Calculated properties

When SnPt2S6 (C2/m) is calculated with r2SCAN+D3(BJ), the energy of formation is -0.55 eV per atom.

We ran PBEsol+SOC on ErTlSe2 (R-3m) and found that its calculated band gap is 0.00 eV.